Simulation summary

1. Si2N2O glass, reaction Si-N + HCl → Si-Cl + H-N of one molecule with one Si-N bond, molecule next to a bond of 1.76 Å taken as typical, not yet reacted, attacked Si having 1 O and 3 N neighbours, leaving N having 3 Si neighbours at 134° and 139° from the bond: r2SCAN+rVV10 (remark: a learned potential made the glass) distance from the attacked Si to the leaving N 1.84 Å, distance from the attacked Si to the molecule's Cl 2.40 Å, distance from the molecule's Cl to the transferred H 1.54 Å, distance from the leaving N to the transferred H 2.66 Å